## VAlO3 in R32, (0001) plane strained biaxially by +1%
DFT (PBEsol) results
length of lattice vector a: 4.967 Å
c-axis length: 13.07 Å
density ρ: 4.490 g cm⁻³
average nearest-neighbor distance: 1.925 Å
d_min(V–first shell): 1.967 Å
distance from V to its farthest first-shell neighbor: 2.067 Å

## inverse Heusler Mn2CoAl, (001) plane strained biaxially by +1.6%
DFT (PBEsol) results
remark: doubtful
V/N: 11.4 Å³ per atom

## HfSiO4 in C2221, same cell size and shape as GeSiO4
DFT (PBEsol) results
conduction-band effective mass: 0.54 m_0

## CdNi2O4 in I41/amd
DFT (PBEsol) results
V/N: 10.8 Å³ per atom

## B3N2As in P63/mmc
rVV10 results
c44: 3.37 GPa
Hill-averaged Poisson ratio: 0.344

## wurtzite SiC, uniaxial [1-100] strain of +1.2%
PET-MAD-S 1.6 (machine-learned potential) results
E(ε) − E(0): 2.012 meV atom⁻¹
tension-positive uniaxial stress: 5.158 GPa

## TaPtAl2 in Pmc21, -2% uniaxial strain along [001]
DFT (PBEsol) results
electronic DOS in a window of about ±0.2 eV centered on the Fermi energy: 0.496 states/eV per atom
E(ε) − E(0): 2.575 meV atom⁻¹
tension-positive uniaxial stress: -2.721 GPa

## Ti3GeO8 in Cm
DFT (PBE) results
ΔEf: -2.66 eV atom⁻¹

## Y3TaO7 in Cmcm
optB88-vdW results
directional harmonic mean hole mass ⟨1/mh*⟩⁻¹: 1.753 m_0

## Be3ZnSe4 in P-43m
DFT (PBEsol) results
ΔEf: -0.75 eV atom⁻¹

## BaAlSiH in P3m1
vdW-DF-cx results
c33: 63.58 GPa
c44: 44.37 GPa
Hill-averaged Poisson ratio: 0.186
polycrystalline longitudinal sound velocity: 5.227 km/s
shear sound speed (polycrystalline): 3.246 km/s
θD^el: 387.8 K

## GaS in P63/mmc, starting from the NiAs-type structure
PBE+D4 results
electronic DOS in a window of about ±0.2 eV centered on the Fermi energy: 0.298 states/eV per atom
average band velocity magnitude at EF: 7.396 10⁵ m/s
relative energy E_rel (reference: P63/mmc structure): 227.5 meV atom⁻¹